## TaTiMo10 (P-1)
DFT-r2SCAN results
mean density of states in a window of roughly ±0.4 eV centred on E_F: 0.511 states/eV per atom
highest Γ-point phonon frequency of the simulation cell: 286.6 1/cm
enthalpy of mixing ΔH_mix from the C2/m end members TiMo5 and TaMo5: -2.086 meV/atom

## Ti3AlN (P4/mbm), on the lattice of Ti3GaN
DFT-PBEsol results
mean density of states in a window of roughly ±0.4 eV centred on E_F: 0.801 states/eV per atom

## TaWMo2S8 (P3m1), in the TaWV2S8 lattice
SCAN+rVV10 results
mean density of states in a window of roughly ±0.4 eV centred on E_F: 0.176 states/eV per atom

## Pd2Al3Sn (Pn-3m)
DFT-PBEsol results
mean density of states in a window of roughly ±0.4 eV centred on E_F: 0.350 states/eV per atom
polycrystalline shear modulus in the Voigt-Reuss-Hill approximation: 40.28 GPa
aggregate Young's modulus Y (VRH): 108.4 GPa
highest Γ-point phonon frequency of the simulation cell: 273.0 1/cm
Hill-averaged Poisson ratio: 0.345
isotropic aggregate V_P: 5.215 km s⁻¹

## Sc2NiZn (P4/mmm)
DFT-HSE06 results
mean density of states in a window of roughly ±0.4 eV centred on E_F: 0.506 states/eV per atom
highest Γ-point phonon frequency of the simulation cell: 247.7 1/cm

## Zr6CN5 (P4/mmm)
DFT-r2SCAN results
mean density of states in a window of roughly ±0.4 eV centred on E_F: 0.289 states/eV per atom

## Ti2Ta2Mn (Fmmm)
DFT-r2SCAN results
mean density of states in a window of roughly ±0.4 eV centred on E_F: 0.960 states/eV per atom
highest Γ-point phonon frequency of the simulation cell: 312.2 1/cm

## Ta2ZrN3 (P63/mmc)
r2SCAN+SOC results
mean density of states in a window of roughly ±0.4 eV centred on E_F: 0.358 states/eV per atom

## BaSrRh4Ge2As2 (Amm2)
LDA (VWN) results
mean density of states in a window of roughly ±0.4 eV centred on E_F: 0.472 states/eV per atom

## Ta2ZnAl (Amm2)
DFT-HSE06 results
mean density of states in a window of roughly ±0.4 eV centred on E_F: 0.350 states/eV per atom

## TiWC (I41md)
optB86b-vdW results
mean density of states in a window of roughly ±0.4 eV centred on E_F: 0.434 states/eV per atom

## Fe3GaSi2 (P6/mmm), +0.8% (0001) biaxial strain
DFT (LDA) results
mean density of states in a window of roughly ±0.4 eV centred on E_F: 0.604 states/eV per atom
max. atomic spin moment m_s: 1.450 μ_B

## CaAg3Ga2 (Cmmm)
DFT (LDA) results
mean density of states in a window of roughly ±0.4 eV centred on E_F: 0.346 states/eV per atom

## LaZnAl2Si (Fmm2)
vdW-DF2 results
mean density of states in a window of roughly ±0.4 eV centred on E_F: 0.498 states/eV per atom

## Hf2TaTi3N6 (R32)
r2SCAN-L results
mean density of states in a window of roughly ±0.4 eV centred on E_F: 0.374 states/eV per atom

## HfNbSi2O7 (C2), in the HfVSi2O7 lattice
TM results
mean density of states in a window of roughly ±0.4 eV centred on E_F: 0.403 states/eV per atom

## NbW2Mo9 (Immm), -0.75% (010) biaxial strain
HISS results
mean density of states in a window of roughly ±0.4 eV centred on E_F: 0.384 states/eV per atom
strain energy E_s: 2.912 meV/atom
average in-plane stress (tensile positive): -4.007 GPa

## Ag3Au3O4 (R-3m)
DFT-HSE06 results
mean density of states in a window of roughly ±0.4 eV centred on E_F: 0.398 states/eV per atom
highest Γ-point phonon frequency of the simulation cell: 630.8 1/cm
enthalpy of mixing ΔH_mix from the R-3m end members Au3O2 and Ag3O2: -1.640 meV/atom

## WSn3S6Te2 (P3m1)
rVV10 results
mean density of states in a window of roughly ±0.4 eV centred on E_F: 0.285 states/eV per atom

## Ba6SrCa2Zn3 (Cmm2)
r2SCAN+rVV10 results
mean density of states in a window of roughly ±0.4 eV centred on E_F: 1.109 states/eV per atom

## CrMoRu (Imma)
DFT-r2SCAN results
mean density of states in a window of roughly ±0.4 eV centred on E_F: 0.739 states/eV per atom
highest Γ-point phonon frequency of the simulation cell: 402.0 1/cm

## ordered Ba0.75Sr0.25Mg (Im-3m)
DFT-r2SCAN results
mean density of states in a window of roughly ±0.4 eV centred on E_F: 0.920 states/eV per atom
polycrystalline shear modulus in the Voigt-Reuss-Hill approximation: 10.73 GPa
aggregate Young's modulus Y (VRH): 26.72 GPa
highest Γ-point phonon frequency of the simulation cell: 160.4 1/cm
enthalpy of mixing ΔH_mix from the Pmma end members BaMg and SrMg: 6.639 meV/atom
Hill-averaged Poisson ratio: 0.245

## MnRu2Al (R-3m)
PBEsol+SOC results
mean density of states in a window of roughly ±0.4 eV centred on E_F: 0.459 states/eV per atom
max. atomic spin moment m_s: 2.444 μ_B
largest magnitude of the atomic orbital moment μ_L: 0.021 μ_B

## Ca3W2N6 (I4/mmm), -2.4% biaxial strain in the (001) plane
MS2 results
mean density of states in a window of roughly ±0.4 eV centred on E_F: 0.097 states/eV per atom

## K3HfZr2Te6 (Cm)
DFT-PBEsol results
remark: doubtful: it relaxed to a cell whose proportions differ from the given one's by over 8%
mean density of states in a window of roughly ±0.4 eV centred on E_F: 0.475 states/eV per atom
polycrystalline shear modulus in the Voigt-Reuss-Hill approximation: 20.93 GPa
aggregate Young's modulus Y (VRH): 53.05 GPa
highest Γ-point phonon frequency of the simulation cell: 216.3 1/cm
enthalpy of mixing ΔH_mix from the R3m end members KZrTe2 and KHfTe2: -1.581 meV/atom
Hill-averaged Poisson ratio: 0.267

## HfTaNi4Si4 (Cmmm)
DFT-HSE06 results
mean density of states in a window of roughly ±0.4 eV centred on E_F: 0.348 states/eV per atom
polycrystalline shear modulus in the Voigt-Reuss-Hill approximation: 84.40 GPa
aggregate Young's modulus Y (VRH): 222.4 GPa
highest Γ-point phonon frequency of the simulation cell: 536.9 1/cm
enthalpy of mixing ΔH_mix from the I4/mmm end members HfNi2Si2 and TaNi2Si2: 9.829 meV/atom
Hill-averaged Poisson ratio: 0.318

## LuScZnIn (I4/mmm)
DFT (LDA) results
mean density of states in a window of roughly ±0.4 eV centred on E_F: 0.686 states/eV per atom

## TiSe (Pnma)
DFT-r2SCAN results
mean density of states in a window of roughly ±0.4 eV centred on E_F: 0.572 states/eV per atom

## CuS (P63mc), +1.2% (0001) biaxial strain
r2SCAN+D3(BJ)-ATM results
mean density of states in a window of roughly ±0.4 eV centred on E_F: 0.776 states/eV per atom
strain energy E_s: 1.941 meV/atom
average in-plane stress (tensile positive): 1.490 GPa

## Nb6Cu3Ag (Amm2)
r2SCAN+D3(BJ)-ATM results
mean density of states in a window of roughly ±0.4 eV centred on E_F: 0.571 states/eV per atom
enthalpy of mixing ΔH_mix from the I4/mmm end members Nb3Cu2 and Nb3Ag2: 18.83 meV/atom

## Zr2VCrGe2 (Immm)
r2SCAN+SOC results
remark: doubtful
mean density of states in a window of roughly ±0.4 eV centred on E_F: 0.434 states/eV per atom
max. atomic spin moment m_s: 2.873 μ_B
largest magnitude of the atomic orbital moment μ_L: 0.027 μ_B

## ordered SrZn0.5Cd1.5AlSi (C2)
r2SCAN+D3(BJ) results
mean density of states in a window of roughly ±0.4 eV centred on E_F: 0.227 states/eV per atom